crystal, symmetry, system, theory, remark, result
bare (0001)-oriented β-Si3N4 surface, -, "surface N atom (bonded to 2 Si, and to Si of the adsorbate; 0.2 Å below the adsorbate-free surface's top heavy atom) beside reacted SiHCl3 (split into Cl2HSi (on N and Si) and Cl (on Si)), surface coverage 0.67 nm⁻²", r²SCAN on r²SCAN+rVV10 geometries, "the surface is metastable, as it has a lower form; other products may be lower", "ground-state Bader charge of N -2.29 e; Bader atomic charge q(N) in the core-hole final state, hole charge counted -1.72 e"
wurtzite aluminium nitride, #186, "K-for-Al substitution, q = -2", r²SCAN, -, mean Bader charge on 4 N atoms at 2.4 Å from the defect centre -2.32 e; mean Bader charge on 6 Al atoms at 3.1 Å from the defect centre 2.39 e; mean Bader charge on 6 Al atoms at 3.2 Å from the defect centre 2.39 e; Bader partial charge q on one nitrogen atom lying 3.2 Å from the defect center -2.40 e; Bader partial charge q on one aluminum atom lying 4.6 Å from the defect center 2.42 e